A (101) slab of Nb₅In in P4/mmm (9.6-Å-thick slab) was studied in DFT-PBEsol, where its surface energy γ equals 2.33 J m⁻².
Mn₂Ga₃ in P4/m was studied in DFT (r2SCAN), where its volume per atom equals 14.3 Å^3/atom.